Simulation summary

Within optB86b-vdW, galena (PbS) (Fm-3m) (under biaxial strain of +1.5% in the (001) plane, other dimensions fixed) is found to have a strain energy of 5.204 meV atom⁻¹ and a ⟨σ_∥⟩ (tension positive) of 2.148 GPa. W3MoS8 (P-6m2) (+1.5% biaxial strain in the (0001) plane) was studied in PET-OMAD-S+D3(BJ) (machine-learned potential), where its strain energy equals 7.170 meV atom⁻¹ and its ⟨σ_∥⟩ (tension positive) equals 4.524 GPa. CdSnGe2O7 (C2) (-2.4% biaxial strain in the (001) plane, other dimensions held) was studied in MACE-MPA-0+D3(BJ) (machine-learned potential), where its strain energy equals 13.28 meV atom⁻¹ and its ⟨σ_∥⟩ (tension positive) equals -7.081 GPa. Within PET-OMAD-S (machine-learned potential), ZnSiO3 (Imm2) (-2% [010] uniaxial strain) is found to have a strain energy of 3.358 meV atom⁻¹ and a longitudinal stress in uniaxial tension (+) or compression (−) of -6.156 GPa. Within MACE-MPA-0 (machine-learned potential), a sheet of NbSe2 (+1.5% biaxial strain in its plane) is found to have a strain energy of 4.508 meV atom⁻¹ and an average in-plane stress (tensile positive) of 1.361 N/m. tantalum molybdenum carbide (TaMoC2) (P4/mmm) (-1% [110] uniaxial strain) was studied in PET-MAD-S 1.6 (machine-learned potential), where its strain energy equals 2.190 meV atom⁻¹ and its longitudinal stress in uniaxial tension (+) or compression (−) equals -6.439 GPa. Si2GeSn (Pmm2) (ε_biax = +2% in the (001) plane) was studied in GFN1-xTB (tight binding), where its strain energy equals 5.538 meV atom⁻¹ and its ⟨σ_∥⟩ (tension positive) equals 1.754 GPa. Within MACE-MPA-0 (machine-learned potential), hafnium tantalum carbide (HfTaC2) (Cm) (ε_biax = -3% in the (001) plane) is found to have a strain energy of 51.25 meV atom⁻¹ and a ⟨σ_∥⟩ (tension positive) of -24.32 GPa. Within SevenNet-0 (machine-learned potential), CdSiCS (P3m1) (uniaxially strained by -1.5% along [0001], zero transverse strain) is found to have a strain energy of 3.380 meV atom⁻¹ and a longitudinal stress in uniaxial tension (+) or compression (−) of -4.601 GPa. indium gallium arsenide (InGa2As3) (Cm) (+1.5% [100]/[010] shear strain) was studied in PET-OMAD-S (machine-learned potential), where its strain energy equals 0.477 meV atom⁻¹ and its shear stress equals 0.410 GPa. Within GGA-PBEsol, the Ru-Al compound RuAl2 (I4/mmm) (-1% [100] uniaxial strain) is found to have a strain energy of 1.108 meV atom⁻¹ and a longitudinal stress in uniaxial tension (+) or compression (−) of -2.550 GPa. zinc-blende GaN (F-43m) (-1.2% biaxial strain in the (001) plane) was studied in CHGNet 0.3.0 (machine-learned potential), where its strain energy equals 2.161 meV atom⁻¹ and its ⟨σ_∥⟩ (tension positive) equals -2.320 GPa.